1. ZnAlAsTe (space group R3m), light: sun, lifetime: 1, gap: HSE06, bands: semilocal: AMSET (on r2SCAN's bands) electron mobility μ_n in the solar cell 909.7 cm² V⁻¹ s⁻¹, hole drift mobility in the PV cell 237.7 cm² V⁻¹ s⁻¹
2. LiBaSr2Sc2GaAs2O5 (space group Imma, No. 74): AMSET (on r2SCAN's bands) electron mobility μ_n in the solar cell 10.5 cm² V⁻¹ s⁻¹, hole drift mobility in the PV cell 13.4 cm² V⁻¹ s⁻¹